Formula  Space group  System  Method  Remark  BSE-calculated cross-section σ at the first peak of the oxygen K-edge NEXAFS spectrum [Mb]
nitrosonium hexafluorophosphate  P-1, no. 2  -  the Bethe-Salpeter equation for an X-ray absorption spectrum (on r2SCAN's bands)  -  10.11
(NOF2)(BF4)  P1  -  the Bethe-Salpeter equation for an X-ray absorption spectrum (on r2SCAN's bands)  -  5.23
K4(O2)F2  Cmmm, no. 65  -  the Bethe-Salpeter equation for an X-ray absorption spectrum (on r2SCAN's bands)  -  5.41
Cs(OF2)(PF6)  P21/c, no. 14  element: O  the Bethe-Salpeter equation for an X-ray absorption spectrum (on r2SCAN's bands)  -  10.66
Be2NOF5  P3, no. 143  -  the Bethe-Salpeter equation for an X-ray absorption spectrum (on r2SCAN's bands)  -  10.41
tungsten oxytetrafluoride  I4/m, no. 87  -  the Bethe-Salpeter equation for an X-ray absorption spectrum (on r2SCAN's bands)  -  4.80
(NO2)B2F7  C2/c, no. 15  element: O  the Bethe-Salpeter equation for an X-ray absorption spectrum (on r2SCAN's bands)  -  7.75
Cu(CO)(PF6)  P213  element: O  the Bethe-Salpeter equation for an X-ray absorption spectrum (on r2SCAN's bands)  -  7.50
Mg2Hf2OHF13  P1, no. 1  -  the Bethe-Salpeter equation for an X-ray absorption spectrum (on r2SCAN's bands)  -  7.13
(BF3)3(OF2)2  C2, no. 5  -  the Bethe-Salpeter equation for an X-ray absorption spectrum (on r2SCAN's bands)  -  8.60
(OF2)(PF5)  P-1  -  the Bethe-Salpeter equation for an X-ray absorption spectrum (on r2SCAN's bands)  at one of O's 2 sites  10.09
CsNaY3(O2)F9  P-6m2, no. 187  -  the Bethe-Salpeter equation for an X-ray absorption spectrum (on r2SCAN's bands)  -  6.06